Formula & Symmetry & Theory & Result \\
\hline
CsYTeSe & R3m & r2SCAN+rVV10 & density of states effective mass for electrons 1.4 m₀; conduction-band effective DOS at room temperature 4.3e+19 per cm³; energy distance from the lowest conduction band to the next 1.46 eV; hole eff. mass 0.76 m₀; effective hole mass for density of states calculations 2.8 m₀; effective density of states for holes at room temperature 1.2e+20 per cm³ \\
NaTl2SbS4 & Pmn21 & r2SCAN+rVV10 & formation energy from the elements -0.51 eV per atom \\
Br$_{4}$CsTl$_{3}$ & Cmmm & r2SCAN+rVV10 & VBM-referenced center of mass of the occupied Br 4p partial DOS -1.61 eV \\
CaPt$_{4}$Si$_{12}$ & Im-3 & r2SCAN & mean atomic volume 17.2 Å³/atom \\